Computed values

Crystal; Space group; System; Functional; Result
Pt3Ge5; P2_1/c, No. 14; without spin polarization; r²SCAN; "density 10.99 g/cm³; cohesive energy of the solid 4.93 eV atom⁻¹; DOS(EF) 0.348 per eV per atom"
AlGeSe; R-3m; -; r2SCAN+rVV10; "density 4.09 g/cm³; E_compound − E_competing phases 13 meV atom⁻¹"